Calculated properties

Within r²SCAN ΔSCF, an O atom (neighbours Ga at 1.83 Å (which has 4 O), Zn at 1.90 Å (3 O), In at 2.10 Å (5 O); 2.88 Å from the defect) at an O vacancy (charge +2; the missing O was bonded to 2 Ga and 1 Zn; nearest metals Ga at 2.5 Å, Ga at 2.9 Å, Zn at 3.0 Å, Ga at 3.6 Å and In at 3.8 Å) in reduced-density amorphous InGaZnO4 (ρ = 4.75 g cm⁻³) (remark: not checked against measurements; a learned potential made the glass; without the cell's charged background, about 0.2 eV higher per unit of positive charge) is found to have a XPS chemical shift ΔE_b of the O 1s level relative to its mean in the defect-free film of 0.71 eV.
tetragonal (P42/nmc) ZrO2 with Ca on 3.12% of the cation sites and Nb on 6.25% of the cation sites (stress-free, one quasi-random Zr29Nb2CaO64 cell) was studied in r²SCAN+rVV10, where its mean Born dynamical charge of Nb equals 6.12 e, its mean Born dynamical charge of Zr equals 5.47 e, its mean Born dynamical charge of Ca equals 2.52 e and its mean Born dynamical charge of O equals -2.71 e.
Within HSE06, a Zn interstitial in hexagonal GaN (q = +2) is found to have a d_Zn–N (3 nearest N) of 2.00 Å, a Zn–N bond-stretching force constant (3 nearest N neighbours) of 7.3 eV/Å², a d_Zn–Ga (3 nearest Ga) of 2.37 Å, a Zn–Ga bond-stretching force constant (3 nearest Ga neighbours) of 7.9 eV/Å², a Zn–Ga distance (4th to 6th nearest Ga atoms) of 2.51 Å and a bond-stretching force constant k between Zn and its 4th through 6th closest Ga atoms of 5.7 eV/Å².
lutetium-doped ZrO2 in the polar Pca2_1 phase, Lu on 6.25% of cation sites with compensating V_O on 1.56% of O sites (zero pressure, one Zr30Lu2O63 SQS) was studied in r2SCAN (remark: not checked against measurements), where its unit-cell edge length a equals 5.289 Å, its lattice constant b equals 5.082 Å and its c-axis lattice constant equals 5.119 Å.
Within HSE06 on r²SCAN geometries, a Zn atom (bonded to 4 O; 3.62 Å from the defect) at an O vacancy holding two H (charge 0; as two H on metals; the missing O was bonded to 3 In and 1 Ga; nearest metals Ga at 1.9 Å, In at 2.3 Å, In at 2.6 Å, In at 2.6 Å and Ga at 3.3 Å) in a-InGaZnO (In:Ga:Zn = 2:1:2) (remark: such values missed their lab check; a learned potential made the glass) is found to have a ⁶⁷Zn quadrupolar coupling constant C_Q of -28.3 MHz.
Within r2SCAN, a H interstitial next to an O atom occupying an As lattice site in zincblende AlAs (F-43m) (charge 0, Cs symmetry, local vibrational mode: the 9th highest of 10 found about its light atoms, in a phonon gap) (remark: its lab check passed, but had no case like this; further local modes may be missing) is found to have a harm. freq. of 238 cm-1 and a harmonic vibrational frequency with ¹⁸O substituted for ¹⁶O at the defect O atom of 236 cm-1.
the gas-phase DEA reaction SO(OH) + e⁻ → S(OH) + O⁻ was studied in B2GP-PLYP-D3(BJ)//ωB97X-D3(BJ) (remark: not checked against measurements), where its thermodynamic energy threshold E_thr at 0 K equals 3.49 eV.
Within RPBE//r²SCAN+rVV10, the reaction O-ZnEt* + O3 → O-Zn(OOOEt)* (oxidant's insertion; following O-H* + ZnEt2 → O-ZnEt* + C2H6; the grafted Zn is bonded to one O and one OH of the surface) on hydroxylated (0001) surface of wurtzite-type ZnO, bearing 5.6 bridging OH groups per square nanometre (periodic surface cell, 1.08 nm²) (remark: not checked against measurements; one determinant describes ozone poorly; the polar slab has an unscreened field) is found to have a transition-state energy relative to the separated reactants of -0.37 eV and an E_a,rev of 1.88 eV.
CH3 on a Si(100)-(2×1) slab whose dimer atoms each carry one H (coverage 0.85 per nm², reacted: CH4 (with H from the surface, unbound)) was studied in HSE06-D3//r²SCAN+rVV10 (remark: not checked against measurements; other products may be lower), where its adsorption energy with surface reaction, referenced to the gas-phase molecule (exothermic negative) equals -1.48 eV.
Within r2SCAN, an interstitial O atom at the Σ11 (113)[1-10] symmetric tilt boundary of fluorite-structured NiSi2 (A = 0.72 nm² per solute) (remark: not checked against measurements) is found to have a change in Griffith work of interfacial separation per solute atom (Rice-Wang, negative if embrittling), solute kept at the site where cleavage finds it of -0.47 eV, a ΔW_sep per unit area, no solute redistribution after cleavage of -0.10 J/m² and a free surface segregation energy of an interstitial solute relative to bulk NiSi2, solute left in place on cleaving (< 0 when bound) of -2.23 eV.
Within HSE06, C on Te's site in free-standing monolayer GaTe (remark: the defect holds the carrier little better than the perfect sheet does; such values missed their lab check) is found to have a (0/+1) level relative to the valence band maximum of -0.14 eV, a (0/+1) level's depth below the conduction band minimum of 2.32 eV and a charge-state transition energy E(+1/0) on the absolute vacuum scale of -5.87 eV.
Within r²SCAN+rVV10, the band of the torsion of OH bonded to Si (mixed with the bend of NH bonded to two Si; 3 modes per cell) on β-Si3N4(0001) (OH: 6.0 nm⁻², NH: 6.0 nm⁻²) (supercell cross-section 1.5 nm²) (remark: such values missed their lab check in r2SCAN+rVV10; less sure, as it couples to atoms that were held) is found to have a harmonic wavenumber of the lowest mode in the band of 579 cm-1 and a maximum harmonic wavenumber among the band's modes of 587 cm-1.
Within a mean-field microkinetic model on r²SCAN+rVV10//rev-vdW-DF2 (worse than guessing on published processes), Ru deposition on an Ru(0001) substrate by thermal ALD with sequential exposures to RuOF4 and then Si2H6 (doses: 10 Pa for 2 s then 100 Pa for 10 s, with 5 s purges) (remark: this model missed its lab check; some by-products' volatility is assumed; self-limited growth, with solid SiO2 favoured; may be a numerical spike; the outcome rests on a by-product's vapour pressure, which is very unsure) is found to have a net Ru gain per ALD cycle at a substrate temperature of 200 °C of 0.22 atoms/nm².
the surface step CH3C(CH)CH2* + O* → CH3C(CH)CH* + OH* on the (321) face of molybdenum was studied in r²SCAN+rVV10//rev-vdW-DF2 (remark: not checked against measurements), where its reaction energy at infinite separation of the adsorbed species equals 0.06 eV.
Within DD-PBE0, fluorine incorporated in place of oxygen in an amorphous Ga-Zn-O network (Ga-to-Zn ratio of 1 to 2) (O site originally coordinated by four Zn atoms at 1.95, 1.97, 2.00 and 2.02 Å) (remark: a learned potential made the glass; not checked against measurements; one site in one model; includes a lasting rearrangement of the glass) is found to have a (−1/+1) level's depth below the conduction band minimum of -0.25 eV.
Within r2SCAN, Ca-doped m-Hf0.5Zr0.5O2 (P21/c), 3.12 cat% Ca, with 1.56% compensating O vacancies (polar-phase (111) in-plane lattice, ε_∥ = +3%, this phase in its lowest-energy epitaxial orientation, single quasirandom Zr16Hf15CaO63 supercell) (remark: not checked against measurements) is found to have a min(a_pc, b_pc, c_pc) of 5.003 Å, an intermediate pseudocubic lattice parameter of 5.175 Å and a length of the longest pseudocubic cell edge of 5.355 Å.
wurtzite AlN with Mg on 16.7% of the cation sites and Zr on 16.7% of the cation sites (stress-free, one quasi-random Al32Mg8Zr8N48 cell, single domain) was studied in HSE06 (remark: the same calculation in r2SCAN+rVV10 missed its lab check), where its d33 equals 17.1 pm/V, its d31 equals -6.2 pm/V, its d15 equals -3.0 pm/V and its thin-film piezoelectric coefficient d33,f along c, substrate-clamped equals 10.54 pm/V.
Within r²SCAN+rVV10, the reaction Si-C + H2O → Si-OH + H-C of one molecule with one Si-C bond in CH2-bridged OSG (SiCOH) with CH2 at 25% of the bridging sites (modeled as Si32C16O48H32) (at the saddle point for one representative bond, initial d(Si–C) = 1.87 Å, attacked Si bound to 2 O + 2 C, leaving C to 2 H + 2 Si, initial angles to the bond at C = 108°, 108°, 120°) (remark: the glass is a bond-switching model) is found to have an imaginary normal-mode frequency with the remainder of the glass matrix immobilized of 920 cm-1, a Si–C distance for the scissile bond (attacked to departing atom) of 2.23 Å, a distance from the molecule-derived O to the attacked Si site of 1.96 Å, an O–H distance (O from the molecule, H the transferred atom) of 1.28 Å and an interatomic distance between the departing C and the migrating H of 1.30 Å.
A Zn atom (with a share of the trapped electrons; neighbours O at 1.98, 2.04 and 2.19 Å; nearest metal Ga at 2.37 Å; 2.45 Å from the defect) at interstitial H (charge -1; as a hydroxyl; nearest metals Ga at 2.3 Å, Zn at 2.5 Å, Ga at 2.8 Å, Zn at 2.8 Å and Ga at 2.9 Å) in a-InGaZnO (In:Ga:Zn = 1:3:2) was studied in r²SCAN ΔSCF (remark: not checked against measurements; a learned potential made the glass; metals trap two of the electrons, and in HSE06 such forms are almost never as stable as charge +1; without the cell's charged background, about 0.2 eV higher per unit of positive charge), where its XPS chemical shift ΔE_b of the Zn 2p level relative to its mean in the defect-free film equals 0.07 eV.
Sc_W at the unstable stacking fault along the 1/2[1-11] slip path on (110) in cubic W (Im-3m) was studied in r2SCAN, where its Q_Bader(Sc), site nearest the fault plane equals 1.40 e, its d_min(Sc–X) at the site nearest the fault plane, X = any neighboring atom equals 2.798 Å, its QTAIM charge of Sc at a site remote from the fault equals 1.40 e, its nearest-neighbor distance of Sc far from the fault equals 2.787 Å and its relaxation volume Ω_rel in the bulk-like region distant from the fault equals 2.4 Å³.
Within ωB97X-D3(BJ), gaseous Ti(OiPr)3⁺ (singlet, cation of: triisopropoxotitanium) is found to have a Hirshfeld partial charge on titanium of 0.91 e and a Hirshfeld charge on each isopropoxo ligand of 0.03 e.
Within transition-state theory on rev-vdW-DF2//r²SCAN+rVV10, the reaction Mo(CO)6 → Mo(CO)5* + CO at a full inhibitor layer of HCOOH (bound by HCOOH + OH* → CHO2* + H2O; 4.1 per nm²) on non-crystalline SiO2 with 4.1 surface OH groups per square nanometer (surface cell area 1.45 nm², p = 10 Pa) (remark: not checked against measurements; an unconfirmed saddle; one patch of a glass that a learned potential made; the separated products may be too high; the slab has a lower form; with estimated vibrations) is found to have a log10 of the net turnover frequency in s⁻¹ at 150 °C, neglecting competing reactions of -13.2, a log10 of the net turnover frequency in s⁻¹ at 250 °C, neglecting competing reactions of -10.6 and a log10 of the net turnover frequency in s⁻¹ at 350 °C, neglecting competing reactions of -8.8.
amorphous indium gallium zinc oxide (In:Ga:Zn = 1:4:1 in atomic ratio) with interstitial hydrogen (number of atoms: 174, sample index: 5) was studied in HISS (remark: a learned potential made the glass; not checked against measurements), where its +1/-1 charge-state transition level measured downward from the CBM (each charge at its preferred site, non-hydride configurations excluded at -1) equals -0.34 eV and its CTL (+1/-1) depth from the CBM, most stable site at each charge equals -0.24 eV.
Within scalar-relativistic Hartree-Fock, an isolated system of one neutral chlorine atom and one neutral antimony atom (collision: head-on, energy: CM frame, electronic state: lowest found) (remark: not checked against measurements) is found to have a distance of closest approach r_0 at E = 1 eV of 1.906 Å, a distance of closest approach r_0 at E = 3 eV of 1.814 Å, a distance of closest approach r_0 at E = 10 eV of 1.635 Å, a distance of closest approach r_0 at E = 30 eV of 1.408 Å, a distance of closest approach r_0 at E = 100 eV of 1.106 Å and a distance of closest approach r_0 at E = 300 eV of 0.831 Å.